DFT results

Q: What does r2SCAN give for NaLiBa2Pd2H6 (P-3m1, no. 164)?
A: The conduction-band effective mass is 0.48 m0.

Task: estimate the PBEsol result for a neutral arsenic vacancy (site 2 of 3) in Be2Si2As3P (Pm, no. 6) (32-atom simulation cell).
Answer: density of electronic states g(E) within roughly 0.4 eV on either side of the Fermi level 0.121 states/eV per atom

Q: What does RPBE give for a (311) film of Rh (about 11 Å thick, with Co for the outermost Rh)?
A: The vacuum work function is 4.0 eV.

Task: estimate the PBEsol result for Si3CGe2 (P3m1, no. 156) (+2.25% biaxial strain in the (0001) plane, indexed on the ordered cell).
Answer: density of electronic states g(E) within roughly 0.4 eV on either side of the Fermi level 0.131 states/eV per atom